Simulation summary

compound & symmetry & functional & highest phonon energy ħω_max [meV] \\
\hline
ZrNi₂Al₅ intermetallic & I4/mmm, tetragonal & r²SCAN & 51 \\
lanthanum ruthenium silicide (LaRu₂Si₂) & I4/mmm, tetragonal & r²SCAN & 49 \\
breithauptite (NiSb) & - & r²SCAN & 33 \\
half-Heusler RuHfSb & - & r²SCAN & 25 \\